Computed values

rhombohedral aluminum oxyhydroxide in R3m by vdW-DF-cx => density 3.15 g/cm³, energy above competing phases 20 meV/atom; vs lab value: AlO(OH) (phase not stated): density = 3.01 g/cm³
Y2ThNi2 in Immm by r2SCAN => volume 22.8 Å³/atom